Calculated properties

Formula  Case  Functional  Remark  Result
V_O with added N near the a-Al2O3/a-InGaZnO4 interface  z = 1.5 Å into amorphous InGaZnO4, with z = 0 at interface 1  HSE06  one site in one model; the glass itself may hold the carrier; this method missed its lab check  ε(+2/+1) − E_VBM, a-InGaZnO4 1.88 eV
N in place of O with additional F near the interface of amorphous SiO2 atop amorphous InGaZnO4 in model 2  z = 3.5 Å into amorphous InGaZnO4, with z = 0 at interface 1  HISS  one site in one model; the glass itself may hold the carrier; includes a wider rearrangement of the stack; the same calculation in HSE06 missed its lab check  ε(+1/-2) − E_VBM, a-InGaZnO4 2.76 eV